Crystal & Symmetry & Method & Remark & Formation energy [eV/atom] \\
\hline
ordered Zr$_{0.5}$Ti$_{0.5}$VN$_2$ & Pmmm, orthorhombic & AM05 & doubtful: it includes the strain energy of another functional's geometry & -1.6 \\